Be2CdZn2S5 (R3m)
functional: r2SCAN
calculated density: 3.781 g/cm^3
avg. NN distance r$_{NN}$: 2.216 Å
lattice parameter a: 3.716 Å
lattice parameter c: 46.43 Å
mean distance between the S site and its first-shell neighbors: 2.269 Å

In$_2$AlNAs$_2$ (#8)
functional: r2SCAN
calculated density: 5.422 g/cm^3
avg. NN distance r$_{NN}$: 2.186 Å
lattice parameter a: 12.92 Å
unit-cell parameter b: 3.956 Å
lattice parameter c: 5.521 Å
β (conventional cell): 114.1 °

SrCoGa (#129)
functional: PBEsol
calculated density: 5.434 g/cm^3
avg. NN distance r$_{NN}$: 2.616 Å
lattice parameter a: 4.208 Å
lattice parameter c: 7.465 Å
⟨d⟩ from the Co site to its 4 NNs: 2.378 Å

SrScTe$_3$ (#12)
functional: PBEsol
calculated density: 4.872 g/cm^3
avg. NN distance r$_{NN}$: 2.909 Å
lattice parameter a: 15.43 Å
unit-cell parameter b: 5.679 Å
lattice parameter c: 8.225 Å
β (conventional cell): 102.8 °

Zr$_5$ScRu$_2$Pt$_4$ (#107)
functional: r2SCAN
calculated density: 11.37 g/cm^3
avg. NN distance r$_{NN}$: 2.827 Å
lattice parameter a: 4.587 Å
lattice parameter c: 20.60 Å
average distance from Sc to its 8 nearest neighbors: 2.817 Å
average distance from Zr to its 8 nearest neighbors: 2.876 Å

YAl2 (P63/mmc)
functional: r2SCAN
calculated density: 3.911 g/cm^3
avg. NN distance r$_{NN}$: 2.900 Å
lattice parameter a: 5.516 Å
lattice parameter c: 9.208 Å
⟨d⟩ from the Y site to its 16 NNs: 3.292 Å
measured: YAl2 (Fd-3m): density 3.933 g/cm³ (X-ray density)

AuPbAs (#156)
functional: r2SCAN
calculated density: 10.84 g/cm^3
avg. NN distance r$_{NN}$: 2.733 Å
lattice parameter a: 4.370 Å
lattice parameter c: 4.439 Å
⟨d⟩ from the Pb site to its 6 NNs: 3.215 Å

CdZnO$_2$ (#141)
functional: r2SCAN
calculated density: 7.525 g/cm^3
avg. NN distance r$_{NN}$: 2.096 Å
lattice parameter a: 4.580 Å
lattice parameter c: 8.829 Å
⟨d⟩ from the Cd site to its 6 NNs: 2.326 Å